According to DFT-HSE06, titanium at the zirconium position complexed with lanthanum at the zirconium position in monoclinic ZrO2 [P2_1/c, #14] (charge 0, spin 1/2, about C1 symmetry, nucleus: Zr with 7 O at 2.02 to 2.36 Å, 2.18 Å from the atom with the most spin) (remark: a lower, rearranged state exists; the isotropic part lacks core polarization) has an anisotropic component (A∥ − A_iso)/2 of the ⁹¹Zr hyperfine tensor of -0.61 MHz.